Simulation summary

| crystal | space group | functional | volume per atom [A^3/atom] |
|---|---|---|---|
| ZrNi2P2 | I4/mmm | BEEF-vdW | 13.2 |
| ZnCoRhTa | I-4m2, no. 119 | DFT-HSE06 | 13.6 |